Calculated properties

Li2ZnSn [Fm-3m]
functional: r²SCAN
average Bader charge of Li: 0.85 e
average Bader charge of Zn: -0.46 e
average Bader charge of Sn: -1.24 e

SmCuSi [P63/mmc]
functional: r²SCAN
average Bader charge of Sm: 1.59 e
average Bader charge of Cu: -0.57 e
average Bader charge of Si: -1.03 e